{"compound": "wurtzite AlN", "space_group": "P63mc, No. 186", "system": "Mg_Al–Ga_Al center, charge 0, spin 1/2, about Cs symmetry, nucleus: Al with 4 N at 1.88 to 1.89 Å, 2.89 Å from the atom with the most spin", "method": "HSE06 hybrid DFT", "remark": "the isotropic part lacks core polarization", "smallest-magnitude principal component of A(²⁷Al) [MHz]": 3.82, "²⁷Al principal hyperfine constant A_ii (middle in magnitude) [MHz]": 3.90, "²⁷Al principal hyperfine constant A_ii (largest in magnitude) [MHz]": 5.12}
{"compound": "alpha-Al2O3", "system": "Y_Al–Y_Al center, charge +1, spin 1/2, about C1 symmetry, nucleus: Al with 6 O at 1.80 to 2.01 Å, 1.97 Å from the atom with the most spin", "method": "HSE06 hybrid DFT", "remark": "the isotropic part lacks core polarization", "smallest-magnitude principal component of A(²⁷Al) [MHz]": -15.2, "²⁷Al principal hyperfine constant A_ii (middle in magnitude) [MHz]": -16.1, "²⁷Al principal hyperfine constant A_ii (largest in magnitude) [MHz]": -17.2}